Computed values

At the r2SCAN+rVV10 level, the reaction O-SiH3* + iPrOH → O-SiH2(OiPr)* + H2 (co-reactant's ligand exchange; following O-H* + SiH3(NiPr2) → O-SiH3* + HNiPr2; the grafted Si is bonded to one O of the surface) on hydroxylated α-cristobalite SiO2(101) (single silanols, 4.9 OH/nm²) (A_cell = 1.63 nm²) shows a highest occupied level of the slab (before the step, relative to vacuum) of -8.12 eV, a lowest unoccupied level of the slab (before the step, relative to vacuum) of -1.52 eV and a change in the cell's outward dipole (at the transition state, from the surface before the step) of 0.31 e Å.